First-principles data

| formula | space group | functional | result |
|---|---|---|---|
| ordered W$_{0.5}$Mo$_{0.5}$ | Cmme, orthorhombic | r2SCAN | unscreened plasma energy of free electrons 7.86 eV; least unscreened plasma energy over polarisations 7.75 eV; lowest plasmon 11.03 eV; sunlight absorbed by an opaque piece 36 %; daylight through a 10 nm film 15 %; width of hyperbolic range 0.00 eV |
| gold arsenide AuAs$_2$ | Pa$\bar{3}$, cubic | r2SCAN | reflectance (450 nm) 57 %; reflectance (550 nm) 59 %; reflectance (633 nm) 56 %; reflectance (650 nm) 55 % |